Computed values

Hf4SnAsN2 (P-6m2), neutral V(N), 32-atom cell by DFT (PBEsol) (remark: doubtful) => electronic density of states near the Fermi level (within about 0.4 eV) 0.425 states/eV per atom
Ta10CuPd (P-1) by HSE06 hybrid DFT => electronic density of states near the Fermi level (within about 0.4 eV) 0.610 states/eV per atom, enthalpy of mixing ΔH_mix from the C2/m end members Ta5Cu and Ta5Pd 1.638 meV per atom
Ru7Rh2Pt5 (P3m1) by DFT (PBEsol) => electronic density of states near the Fermi level (within about 0.4 eV) 1.177 states/eV per atom
LaAl3Ge2 (P63/mmc), neutral V(Ge), 48-atom cell by rev-vdW-DF2 => electronic density of states near the Fermi level (within about 0.4 eV) 0.415 states/eV per atom